| Crystal | Symmetry | Case | Functional | Remark | Result |
|---|---|---|---|---|---|
| ordered Hf₀.₅Zr₀.₅O₂ | P1̄ | Zn replacing Hf, ordered alloy, chemical potentials referenced to the elemental phases | r2SCAN with HSE06 band edges | not checked against measurements | formation energy with Fermi level in mid gap 7.76 eV; most stable charge with Fermi level in mid gap -2 e |
| 3R-InSe | - | Te replacing Se, at the 3a Wyckoff position, CN = 3 (In), d_avg = 2.65 Å, Δμi = 0 for all exchanged species, referenced to the pure elements | rev-vdW-DF2 with HSE06 band edges | not checked against measurements | formation energy with Fermi level in mid gap 0.51 eV; most stable charge with Fermi level in mid gap 0.00 e |
| zinc-blende CdTe | F4̄3m | Na replacing Cd, chemical potentials referenced to the elemental phases | rev-vdW-DF2 with HSE06 band edges | not checked against measurements | formation energy with Fermi level in mid gap 0.00 eV; most stable charge with Fermi level in mid gap -1 e |
| β-Ga₂O₃ | - | P replacing O, Wyckoff position 4i, 3-fold coordinated by Ga at 1.87 Å on average, Δμi = 0 for all elements (elemental references) | HSE | not checked against measurements | formation energy with Fermi level in mid gap 3.92 eV; most stable charge with Fermi level in mid gap 5 e; formation energy with Fermi level at valence band top (charge +5) -6.59 eV |
| luzonite Ga₀.₇₅Al₀.₂₅As | - | Sn replacing As, ordered alloy, chemical potentials referenced to the elemental phases | HSE | not checked against measurements | formation energy with Fermi level in mid gap 1.97 eV; most stable charge with Fermi level in mid gap -1 e; formation energy with Fermi level at valence band top (charge +1) 2.32 eV; formation energy with Fermi level at valence band top (charge 0) 2.40 eV; formation energy with Fermi level at valence band top (charge -1) 2.81 eV |
| MgZnSe2 | P-4m2 | Re on Zn's site, an ordered alloy, with the pure elements as reservoirs | HSE | a hybrid suits this metal reservoir poorly; not checked against measurements | formation energy with Fermi level in mid gap 4.47 eV; most stable charge with Fermi level in mid gap 0.00 e; formation energy with Fermi level at valence band top (charge +3) 2.07 eV; formation energy with Fermi level at valence band top (charge +2) 2.23 eV; formation energy with Fermi level at valence band top (charge +1) 3.06 eV; formation energy with Fermi level at valence band top (charge 0) 4.47 eV |
| 3R-MoS₂ | R3m | Pd replacing Mo, chemical potentials referenced to the elemental phases | r2SCAN+rVV10 with HSE06 band edges | a lower state may be missing; not checked against measurements | formation energy with Fermi level in mid gap 5.11 eV; most stable charge with Fermi level in mid gap -1 e |
| zinc-blende ZnS | F-43m | Se on S's site, with the pure elements as reservoirs | rev-vdW-DF2 with HSE06 band edges | not checked against measurements | formation energy with Fermi level in mid gap 0.43 eV; most stable charge with Fermi level in mid gap 0.00 e |
| Pb₂ZrTiO₆ | R3m | Li replacing Zr, chemical potentials referenced to the elemental phases | r2SCAN with HSE06 band edges | not checked against measurements | formation energy with Fermi level in mid gap 5.21 eV; most stable charge with Fermi level in mid gap -3 e |
| Al2SbAs | P-4m2 | Fe on Al's site, an ordered alloy, with the pure elements as reservoirs | r2SCAN+rVV10 with HSE06 band edges | not checked against measurements | formation energy with Fermi level in mid gap 1.85 eV; most stable charge with Fermi level in mid gap 0.00 e |
| Al4Sb3As | P-43m | Ru on Al's site, an ordered alloy, with the pure elements as reservoirs | rev-vdW-DF2 with HSE06 band edges | not checked against measurements | formation energy with Fermi level in mid gap 2.50 eV; most stable charge with Fermi level in mid gap 0.00 e |
| C-type Sc₂O₃ | - | Rh replacing Sc, at the 8a Wyckoff position, CN = 6 (O), d_avg = 2.12 Å, Δμi = 0 for all exchanged species, referenced to the pure elements | r2SCAN with HSE06 band edges | not checked against measurements | formation energy with Fermi level in mid gap 7.64 eV; most stable charge with Fermi level in mid gap 0.00 e |